Calculated properties

dinickel silicide [Pnma, #62], ε_[001] = -0.5%, uniaxial | DFT-PBEsol | N(E) within ~0.4 eV of E_F: 0.412 states/eV per atom | strain energy: 0.229 meV/atom | uniaxial normal stress (compression negative): -1.257 GPa
PtSSe [P3m1], +2% uniaxial strain along [1-100] | PBE+D3(BJ) | N(E) within ~0.4 eV of E_F: 0.213 states/eV per atom | strain energy: 3.357 meV/atom | uniaxial normal stress (compression negative): 3.025 GPa
AlB2P3 [P-6m2] | DFT-r2SCAN | N(E) within ~0.4 eV of E_F: 0.228 states/eV per atom
Cr2MoO9 [P4/mmm, #123] | AM05 (remark: doubtful) | N(E) within ~0.4 eV of E_F: 0.465 states/eV per atom
MnZnPI [Cm, #8] | BLYP | N(E) within ~0.4 eV of E_F: 0.200 states/eV per atom | largest on-site spin moment: 4.215 μB
W2V2S7Se [Pm, #6] | r²SCAN+rVV10 | N(E) within ~0.4 eV of E_F: 0.418 states/eV per atom
KCoNiIn9 [P-6m2] | DFT-PBE (remark: doubtful: the k-mesh, or the interpolation on it, may be too coarse) | N(E) within ~0.4 eV of E_F: 0.323 states/eV per atom
SbNb2AsO10 [Pm, #6], (001) in-plane biaxial strain of +2.4% | DFT-PBE (remark: doubtful) | N(E) within ~0.4 eV of E_F: 0.122 states/eV per atom
ZrNb4VN6 [P3m1, #156], using the RuNb4VN6 cell parameters | DFT (LDA) | N(E) within ~0.4 eV of E_F: 0.527 states/eV per atom
Li4Co3NiO8 [R-3m, #166] | WC | N(E) within ~0.4 eV of E_F: 0.217 states/eV per atom | spin polarization near the Fermi level: 64.66 % | largest on-site spin moment: 0.862 μB
Rh3PtNi2Al6 [P4mm] | r²SCAN+rVV10 | N(E) within ~0.4 eV of E_F: 0.367 states/eV per atom
WMo2N3 [P-6m2, #187], +2% biaxial strain in (11-20), no Poisson relaxation | DFT-r2SCAN | N(E) within ~0.4 eV of E_F: 0.484 states/eV per atom | half-trace of the in-plane stress tensor (compression negative): 17.03 GPa